{"compound": "tantalum-doped c-SrTiO3 (Pm-3m) (Ta on 12.5% of Ti sites, 2.1×10²¹ Ta atoms per cm³)", "system": "regularly spaced neutral dopants, constrained to the pristine r2SCAN cell, no SO coupling", "method": "LAK on r2SCAN geometries", "remark": "not checked against measurements; forms that distort the whole host were lower", "EF relative to the CB edge (undoped host, equal number of excess electrons, jellium countercharge) [eV]": 0.221}